DFT results

| compound | case | functional | remark | result |
|---|---|---|---|---|
| low-cristobalite SiO<sub>2</sub> (101) facet carrying trimethylsilyloxy groups at 2.4/nm² and OH at 2.4/nm² | N atom (in a molecule with no bond to the surface; bonded to 2 C and Sn; one of 3 alike) of intact adsorbed Sn(NMe2)4, at a coverage of 0.61/nm² | r²SCAN on r²SCAN+rVV10 geometries | one of several forms of this termination; at best metastable, as a reacted form is lower | ground-state QTAIM charge of N -1.28 e; N Bader charge (core-hole state, incl. hole charge) -1.18 e; Bader electrons gained by the adsorbate upon core-hole creation (overestimates the charge transfer) 0.08; initial-state ΔBE(N 1s) range across like atoms (max − min) 0.10 eV |
| reaction Ir(CH2CHCHCH2)(Cp)* → Ir(CH2CHCHCH2)* + (Cp)* on Ir(100) | - | rev-vdW-DF2 | this method missed its lab check; no saddle was found on the path | top of the proposed energy profile, referenced to the adsorbed reactant 0.24 eV; E<sub>max</sub>(proposed path) − E(gas-phase reactant) -1.25 eV |